With r2SCAN+rVV10, we obtain for W2O2BrCl3 (Cm) a formation energy of -1.44 eV/atom.
Calculations on suredaite (PbSnS₃) with r2SCAN+rVV10 yield a formation energy of -0.60 eV/atom.
With r²SCAN, we obtain for TiNiP8 (P-31c) a formation energy of -0.38 eV/atom.
With r2SCAN+rVV10, we obtain for Y₃As₂Te (#164) a formation energy of -1.81 eV/atom.
Calculations on Ba₂TeO₄ (#42) with r²SCAN yield a formation energy of -2.23 eV/atom.
Calculations on CaPt₂P₂ (#139) with r²SCAN yield a formation energy of -0.83 eV/atom.
With r²SCAN, we obtain for LaThSi₂ (#63) a formation energy of -0.76 eV/atom.
With r²SCAN, we obtain for CaPb3F8 (I4/mmm) a formation energy of -2.97 eV/atom.
With r²SCAN, we obtain for TlSn2SbS4 (Cm) a formation energy of -0.43 eV/atom.
Calculations on InGeTe (#166) with r2SCAN+rVV10 yield a formation energy of -0.25 eV/atom.
Calculations on YP₅ (#11) with r²SCAN yield a formation energy of -0.66 eV/atom.
With r²SCAN, we obtain for Cs2CaSiO4 (Pnma) a formation energy of -2.69 eV/atom.
With r²SCAN, we obtain for ThIr₂Zn₂ (#139) a formation energy of -0.58 eV/atom.
Calculations on SbAsI6 (R3) with r2SCAN+rVV10 yield a formation energy of -0.28 eV/atom.
With r²SCAN, we obtain for SrPb2Sb2 (P-3m1) a formation energy of -0.55 eV/atom.
With r²SCAN, we obtain for SrSiP₂ (#122) a formation energy of -0.83 eV/atom.
With r²SCAN, we obtain for K₂S₂O₇ (#5) a formation energy of -1.78 eV/atom. Experiment gives K2S2O7 (C2/c) a formation enthalpy of -1986.6 kJ/mol (298 K).
Calculations on YTiNbO6 (P21/c) with r²SCAN yield a formation energy of -3.39 eV/atom.
Calculations on Sr₂TaSbO₆ (#7) (without spin polarization) with r²SCAN yield a formation energy of -2.74 eV/atom.
Calculations on SrAl₂GeO₆ (#63) with r²SCAN yield a formation energy of -2.88 eV/atom.
Calculations on Li2NiSn (F-43m) with r²SCAN yield a formation energy of -0.32 eV/atom.
Calculations on NaCdF₃ (#161) with r2SCAN+rVV10 yield a formation energy of -2.68 eV/atom.
With r2SCAN+rVV10, we obtain for Ta₃SiC₂S₄ (#164) a formation energy of -0.85 eV/atom.
With r²SCAN, we obtain for Nb₃Ge₂ (#127) a formation energy of -0.50 eV/atom.